Simulation summary

rock-salt ZnSe / HSE06+SOC / σ/τ (undoped, 300 K) 39 ×10¹⁸ per Ω m s / σ/τ (undoped, 600 K) 49 ×10¹⁸ per Ω m s / σ/τ (undoped, 900 K) 61 ×10¹⁸ per Ω m s
LaY₂In₃Te₆ (space group #12) / HSE06+SOC / σ/τ (no doping, third principal direction, T = 300 K) 0.0092 ×10¹⁸ per Ω m s / σ/τ (no doping, third principal direction, T = 600 K) 0.36 ×10¹⁸ per Ω m s / σ/τ (no doping, third principal direction, T = 900 K) 1.5 ×10¹⁸ per Ω m s